Calculated properties

formula & symmetry & case & method & remark & result & measured \\
\hline
TaIrCo$_{2}$ & P4/mmm & +2.25% shear strain between [110] and [001] & PBE & - & density of states N(E) averaged over approximately E$_{F}$ ± 0.2 eV 0.823 states/eV per atom; ⟨v$_{F}$⟩ 2.985 10⁵ m/s; strain energy per atom 3.945 meV atom⁻¹; shear stress 4.270 GPa & - \\
SrCu2N2 & P2/m & -1.5% biaxial strain in the (010) plane & PBE & - & density of states N(E) averaged over approximately E$_{F}$ ± 0.2 eV 0.737 states/eV per atom; strain energy per atom 3.525 meV atom⁻¹; average in-plane normal stress (+ tensile, − compressive) -2.649 GPa & - \\
Zr$_{4}$CN$_{3}$ & Pmmm & - & PBEsol & - & density of states N(E) averaged over approximately E$_{F}$ ± 0.2 eV 0.313 states/eV per atom & - \\
BaTiO$_{2}$Te & I4mm & - & PBE & - & density of states N(E) averaged over approximately E$_{F}$ ± 0.2 eV 0.300 states/eV per atom & - \\
TaPtS4 & P2/m & - & optB86b-vdW & - & density of states N(E) averaged over approximately E$_{F}$ ± 0.2 eV 0.578 states/eV per atom & - \\
Ti3MoSi4 & Pm & +3% uniaxial strain along [010], other dimensions held & PBEsol & - & density of states N(E) averaged over approximately E$_{F}$ ± 0.2 eV 0.701 states/eV per atom & - \\
NbSiC$_{2}$ & P6$_{3}$mc & - & PBE & - & density of states N(E) averaged over approximately E$_{F}$ ± 0.2 eV 0.414 states/eV per atom & - \\
CdMn4S5 & R-3m & +1.5% biaxial strain in the (0001) plane & PW91 & - & density of states N(E) averaged over approximately E$_{F}$ ± 0.2 eV 0.449 states/eV per atom; spin polarization P close to the Fermi level -9.27 %; highest spin magnetic moment among all atomic sites 4.281 μ_B & - \\
Mg$_{4}$PbSi & R3m & - & vdW-DF-cx & - & density of states N(E) averaged over approximately E$_{F}$ ± 0.2 eV 0.335 states/eV per atom & - \\
ScCo3B2 & P6/mmm & - & LAK & - & density of states N(E) averaged over approximately E$_{F}$ ± 0.2 eV 0.542 states/eV per atom & - \\
ReVS3Te & No. 156 & - & LDA & - & density of states N(E) averaged over approximately E$_{F}$ ± 0.2 eV 0.715 states/eV per atom & - \\
SiSn & R3m & - & revTPSS & - & density of states N(E) averaged over approximately E$_{F}$ ± 0.2 eV 0.109 states/eV per atom & - \\
LuIn$_{2}$Ga & P4/mmm & +1.6% uniaxial strain along [100], other dimensions held & RPBE & - & density of states N(E) averaged over approximately E$_{F}$ ± 0.2 eV 0.401 states/eV per atom; ⟨v$_{F}$⟩ 7.760 10⁵ m/s; uniaxial normal stress (compression negative) 1.518 GPa & - \\
CoPtNi2Si4 & Pm & - & vdW-DF-cx & - & density of states N(E) averaged over approximately E$_{F}$ ± 0.2 eV 0.279 states/eV per atom & - \\
Ag$_{2}$Cl$_{3}$ & R$\bar{3}$c & - & PBE+D3(BJ) & - & density of states N(E) averaged over approximately E$_{F}$ ± 0.2 eV 0.987 states/eV per atom & - \\
ScZnTlC2 & P-4m2 & at 20 GPa & revPBE & doubtful & density of states N(E) averaged over approximately E$_{F}$ ± 0.2 eV 0.061 states/eV per atom & - \\
Ta$_{2}$Nb$_{3}$C$_{2}$N$_{3}$ & Amm2 & - & LDA & - & density of states N(E) averaged over approximately E$_{F}$ ± 0.2 eV 0.471 states/eV per atom & - \\
La$_{2}$Cu$_{2}$In & P4/mbm & - & r²SCAN & - & density of states N(E) averaged over approximately E$_{F}$ ± 0.2 eV 0.646 states/eV per atom & - \\
SnCuO$_{2}$ & P4mm & - & r²SCAN+rVV10 & - & density of states N(E) averaged over approximately E$_{F}$ ± 0.2 eV 0.379 states/eV per atom; ⟨v$_{F}$⟩ 3.716 10⁵ m/s & - \\
MnFeTi$_{2}$O$_{6}$ & R3 & - & vdW-DF2 & not the ground state & density of states N(E) averaged over approximately E$_{F}$ ± 0.2 eV 0.362 states/eV per atom; spin polarization P close to the Fermi level -81.45 %; highest spin magnetic moment among all atomic sites 4.278 μ_B & - \\
ZnWO$_{3}$ & R$\bar{3}$c & - & PBEsol & - & density of states N(E) averaged over approximately E$_{F}$ ± 0.2 eV 0.383 states/eV per atom & - \\
ScGaAl$_{2}$P$_{4}$ & P4/mmm & +1% biaxial strain in the (001) plane & MS2 & - & density of states N(E) averaged over approximately E$_{F}$ ± 0.2 eV 0.265 states/eV per atom & - \\
Ti2Ag & I4/mmm & - & PBEsol & - & density of states N(E) averaged over approximately E$_{F}$ ± 0.2 eV 0.711 states/eV per atom; ⟨v$_{F}$⟩ 3.353 10⁵ m/s & - \\
AlMoN$_{2}$ & P$\bar{3}$m1 & - & rSCAN & - & density of states N(E) averaged over approximately E$_{F}$ ± 0.2 eV 0.275 states/eV per atom; ⟨v$_{F}$⟩ 6.656 10⁵ m/s & - \\
PtPd2CoSi4 & Pm & - & PBE & - & density of states N(E) averaged over approximately E$_{F}$ ± 0.2 eV 0.244 states/eV per atom & - \\
CsK & Pm$\bar{3}$m & - & LAK & - & density of states N(E) averaged over approximately E$_{F}$ ± 0.2 eV 0.900 states/eV per atom; ⟨v$_{F}$⟩ 4.714 10⁵ m/s & - \\
CoSe & P6$_{3}$/mmc & - & LDA & - & density of states N(E) averaged over approximately E$_{F}$ ± 0.2 eV 0.883 states/eV per atom; ⟨v$_{F}$⟩ 3.295 10⁵ m/s & - \\
TaW$_{4}$Nb$_{3}$ & Cmmm & +2.25% shear strain between [001] and [010] & WC & - & density of states N(E) averaged over approximately E$_{F}$ ± 0.2 eV 0.684 states/eV per atom & - \\
FeCoNi$_{2}$ & Pmma & +0.8% biaxial strain in the (001) plane & PBE & - & density of states N(E) averaged over approximately E$_{F}$ ± 0.2 eV 0.704 states/eV per atom; spin polarization P close to the Fermi level -52.83 %; highest spin magnetic moment among all atomic sites 2.739 μ_B & - \\
cubic perovskite SrCoO3 & Pm-3m & -2.4% biaxial strain in the (001) plane, other dimensions held & optB88-vdW & - & density of states N(E) averaged over approximately E$_{F}$ ± 0.2 eV 0.673 states/eV per atom; spin polarization P close to the Fermi level -76.01 %; highest spin magnetic moment among all atomic sites 1.821 μ_B & SrCoO3 (cubic perovskite, Pm-3m): ordered moment 2.5 μB (single crystal, for Co, high-pressure synthesis) \\
NbCrCN & P3m1 & - & PBE & - & density of states N(E) averaged over approximately E$_{F}$ ± 0.2 eV 0.485 states/eV per atom; ⟨v$_{F}$⟩ 2.675 10⁵ m/s & - \\
K$_{2}$WCl$_{6}$ & Fm$\bar{3}$m & - & PBE & - & density of states N(E) averaged over approximately E$_{F}$ ± 0.2 eV 1.245 states/eV per atom; shear modulus (VRH average) 5.77 GPa; isotropic Young's modulus in the Voigt–Reuss–Hill (VRH) scheme 14.99 GPa; stiffness matrix element C11 17.95 GPa; stiffness matrix element C12 9.60 GPa; stiffness matrix element C44 7.17 GPa & - \\